compound; symmetry; case; theory; remark; E_f [eV]
trigonal Hf2TiCN2; P-3m1, No. 164; neutral Hf vacancy defect (VHf), relative to the pure elements, supercell of 24 atoms; LAK; doubtful: it includes the strain energy of another functional's geometry; 4.5
trigonal ordered Cd0.875Hg0.125S0.75Te0.25; P3m1, No. 156; neutral Te vacancy defect (VTe) (site 2 of 2), relative to the pure elements, supercell of 48 atoms; vdW-DF-cx; doubtful: it includes the strain energy of another functional's geometry; 1.2